Calculated properties

r2SCAN meta-GGA gives tetragonal CaAg₆Sb₂ (P4/mmm, tetragonal) a ΔE_f of -0.19 eV/atom.

rev-vdW-DF2 predicts that monoclinic In₃Al₃Se₂Te₄ (Cm, monoclinic) (-0.5% equibiaxial strain in (001)) has a calculated lowest direct band-gap energy E_dir of 0.974 eV.

r2SCAN meta-GGA gives SrSiO3 (Pm-3m) (-1.5% biaxial strain in the (001) plane) a ΔE vs. the undeformed cell of 5.489 meV per atom and a mean in-plane normal stress in the tension-positive convention of -5.873 GPa.

SevenNet-0 (machine-learned potential) gives tetragonal cesium tetrafluoroaurate(III) (P4/mmm, tetragonal) a ΔE_f of -1.61 eV/atom.